DFT results

## Ta2Co3Al3 (space group P-4m2), Cu substituting for Co (next to 4 Al, 4 Co and 4 Ta), 1 in 12
r²SCAN results
density of states within about 0.4 eV of the Fermi energy: 0.636 states/eV per atom
spin polarisation near the Fermi level: -23.08 %
highest spin moment of any atom: 1.604 μB

## AuSn(1 0 0) surface (space group Pnma), film thickness 17.3 Å
TM results
theoretical band-gap energy: 0.00 eV
experiment: bulk AuSn (B8_1, P63/mmc): band gap = 0 eV (a metal, no gap)

## Co₃Si(1 0 1) surface (space group I4/mcm), film thickness 4.0 Å
PBEsol+DMFT results
largest screened d-shell local moment in the paramagnetic phase: 0.761 μB
largest instantaneous d-shell magnetic moment: 1.571 μB
quasiparticle mass enhancement 1/Z: 2.173

## SSe₇Sn₃V (space group Cm), 2D slab, N = 2 layers
HSE03 results
net spin moment: 0.08 μB/atom

## AuLaN (space group P4/nmm)
GGA-PBEsol results
density of states within about 0.2 eV of the Fermi energy: 0.326 states/eV per atom

## AgAu₄Mn(1 0 1) surface (space group P4/mmm), film thickness 9.4 Å
vdW-DF-C09 results
remark: not the ground state; doubtful
density of states within about 0.2 eV of the Fermi energy: 0.374 states/eV per atom
spin polarisation near the Fermi level: -20.69 %

## CuPd₄ (space group I4/mmm)
MEAM (force field) results
volume: 13.9 Å³/atom

## Li3SbS4 (space group I-42m), Sn substituting for Sb, 1 in 8
r²SCAN+rVV10 results
energy of substitution: 0.72 eV

## Rh6CuAl5 (space group Cmmm), (010) surface, 12.6 Å film
r²SCAN+D3(BJ)-ATM results
density of states within about 0.2 eV of the Fermi energy: 0.411 states/eV per atom

## Ni₄Ti₃ (space group R3̄), Ta-on-Ni substitution (TaNi) (14-fold site), 1 in every 16 substituted
WC results
density of states within about 0.4 eV of the Fermi energy: 0.991 states/eV per atom

## CV₃ (space group Pnma)
r²SCAN+rVV10 results
volume: 10.8 Å³/atom

## Mg₃SSe₂ (space group Cm)
GGA-PBEsol results
bulk elastic modulus: 51 GPa

## Cr₂Ti (space group Fd3̄m), Hf-on-Ti substitution (HfTi), 1 in every 8 substituted
GGA-PBEsol results
density of states within about 0.4 eV of the Fermi energy: 0.671 states/eV per atom

## Co₄Zn (space group I4/m)
HISS results
theoretical band-gap energy: 0.00 eV

## AsNpSe (space group P4/nmm), neutral vacancy on the As sublattice (VAs), 24-atom cell, μ_i = μ_i(pure element)
LDA results
remark: doubtful: it includes the strain energy of another functional's geometry
defect formation energy: 1.71 eV

## anatase TiO2 (space group I41/amd), (101) surface, 14.0 Å film
HSE06 results
theoretical band-gap energy: 3.98 eV
experiment: bulk TiO2 (anatase, I41/amd): band gap = 3.2 eV (bulk)

## Ga₂LaZr₂(1 0 0) surface (space group I4/mmm), film thickness 6.4 Å
r²SCAN results
nearest-neighbor distance averaged over all atoms: 2.788 angstrom
film thickness t from the outermost nuclear positions: 4.258 angstrom
shortest interatomic distance: 2.524 angstrom

## Cu₂Ti (space group P6/mmm)
r²SCAN results
lattice parameter along the a axis: 4.219 angstrom
lattice parameter c: 2.522 angstrom

## Au₂ScSi(1 1 0) surface (space group Cmcm), film thickness 11.1 Å
optPBE-vdW results
E_vac − E_F: 4.93 eV

## AuGa2Se4 (space group P-42m), neutral Ga-on-Au antisite, 28-atom cell, from the pure elements
HSE06 results
remark: doubtful: it includes the strain energy of another functional's geometry
defect formation energy: -2.55 eV

## Cu2ZnSnS4 (space group C2)
HSE06 results
lattice parameter along the a axis: 7.711 angstrom
b-axis length: 10.87 angstrom
lattice parameter c: 5.452 angstrom
ρ_calc: 4.516 g/cm³
nearest-neighbor distance averaged over all atoms: 2.345 angstrom
mean Zn–neighbor distance (4 nearest neighbors): 2.352 angstrom
experiment: Cu2ZnSnS4 (tetragonal): density = 4.49 g/cm³ (directly measured)

## Al₅As₃GaP₃ (space group Pm)
r²SCAN+D3(BJ) results
theoretical largest eigenvalue gap in the neighborhood of the Fermi level: 1.707 eV
theoretical energy gap between occupied and unoccupied states: 1.707 eV

## MgRh₂Si(1 1 0) surface (space group Fm3̄m), film thickness 10.5 Å
HSE06 results
remark: doubtful: it includes the strain energy of another functional's geometry
specific surface energy: 1.50 J/m2

## CsHO(1 0 0) surface (space group Pnma), film thickness 8.8 Å
HISS+SOC results
IP: 5.19 eV

## fcc Ru, substitutional Cu impurity (CuRu), 1 in every 27 substituted
r²SCAN results
lattice parameter along the a axis: 3.780 angstrom
mean dopant–neighbour distance over the 12 closest atoms: 2.703 angstrom
relative change in volume per atom: -0.324 %

## BiN₂SnTi₄(112̄0) surface (space group P6̄m2), film thickness 6.4 Å
HSE06 results
E_vac − E_F: 3.76 eV

## CsAuS2 (space group P4/mbm)
HSE06 results
theoretical band-gap energy: 2.13 eV

## HfSe₆Te₂Zr₃ (space group Cm), Cl-on-Se substitution (ClSe) (site 4 of 6), 1 in every 24 substituted
r²SCAN+D3(BJ) results
lattice parameter along the a axis: 26.46 angstrom
b-axis length: 3.820 angstrom
lattice parameter c: 6.612 angstrom
mean dopant–neighbour distance over the 3 closest atoms: 2.716 angstrom
relative change in volume per atom: -0.345 %

## IrRhW₂ (space group P4/mmm)
GGA-PBEsol results
ΔE_f: -0.24 eV/atom

## triclinic Bi₂Rh(0 1 0) surface, film thickness 12.8 Å
r²SCAN+SOC results
E_vac − E_F: 4.12 eV

## AuSbSn₂ (space group R3m)
GGA-PBEsol results
ΔE_f: -0.05 eV/atom

## AlIn₄Mg₅(1 1 0) surface (space group P4/mmm), film thickness 6.8 Å
r²SCAN results
E_vac − E_F: 3.90 eV